First-principles data

Crystal, Space group, Case, Functional, Result
beryllium cadmium telluride (BeCd4Te5), I-4, at a pressure of 2 GPa, DFT (r2SCAN), frequency of the lowest Γ-point optical mode (negative values denote imaginary frequencies) 43.17 cm⁻¹; direction-averaged optical dielectric constant 7.458; direction-averaged n(0) 2.731
Pb3ZnSn2S6, C2/m, -, SevenNet-l3i5 (machine-learned potential), frequency of the lowest Γ-point optical mode (negative values denote imaginary frequencies) -84.25 cm⁻¹
RuNiMgGa intermetallic, F-43m, same cell size and shape as RuNiZnGa, hybrid DFT (HSE06), net magnetic moment μ 0.07 Bohr magnetons per atom
In6P3AsSb2, P3m1, -0.5% [1-100] uniaxial strain, PET-OMat-S (machine-learned potential), frequency of the lowest Γ-point optical mode (negative values denote imaginary frequencies) 23.69 cm⁻¹
LaZn4Ag2 intermetallic, I4/mmm, -, vdW-DF-C09, volume 17.2 Å3/atom
CsNa4CuO2Se, P4/mmm, -, DFT (PBEsol), calculated minimum direct band gap 1.249 eV
Cd2Be2S3Se, Amm2, at a pressure of 10 GPa, revTPSS, volume 18.0 Å3/atom
LuCuOTe, P4/nmm, -, HISS, calculated minimum direct band gap 2.921 eV; reciprocal of the direction-averaged inverse hole effective mass 0.406 m_0; G_H 37.27 GPa; modulus of elasticity (Hill average) 97.36 GPa; elastic stiffness coefficient c11 177.0 GPa; elastic stiffness coefficient c12 43.45 GPa